DFT results

We ran PBEsol+D3(BJ) on tetragonal rubidium magnesium antimonide RbMgSb (space group No. 129) and found that its mean electron mass is 0.24 electron masses.
When GdZn2SiGe (space group P4/nmm) is calculated with PBEsol, the net moment is 1.39 μB per atom.
When tetragonal CN2TiV2 (space group No. 139) is calculated with HSE06, the energy of formation is -1.05 eV per atom.
We ran PET-MAD-S 1.6 (machine-learned potential) on hexagonal HInNaP (space group No. 186) and found that its shear modulus (Hill average) is 22.40 GPa, its Young's modulus (Hill average) is 54.62 GPa, its elastic constant C11 is 89.92 GPa, its elastic constant C12 is 26.18 GPa, its elastic constant C13 is 16.48 GPa and its elastic constant C33 is 32.56 GPa.